[r2SCAN meta-GGA] CuSeS (P213, No. 198): daylight transmittance at a film thickness of 200 nm = 7 %, reflectivity at 633 nm = 11 %, localized surface plasmon resonance quality factor −ε1/ε2 at 633 nm = 0.00, difference in reflectivity between polarization directions at a wavelength of 633 nm = 0 points
[r2SCAN meta-GGA] RbTaMoO6 (Cc, No. 9): low-frequency dielectric constant = 58.0